Calculated properties

Os$_5$Nd$_4$BaSi$_{15}$ (I4) by r²SCAN -> shear modulus 64 GPa, Young's modulus 162 GPa
cubic Ti$_2$C by r²SCAN -> shear modulus 79.6 GPa, Young's modulus 203 GPa